## Mn4FeRu3Ni4Ga4 [P-43m]
DFT-PBEsol results
average DOS within approximately ±0.4 eV of the Fermi level: 0.693 states/eV per atom
spin polarization around the Fermi energy: 49.20 %
largest single-site spin moment (m_max): 3.004 μ_B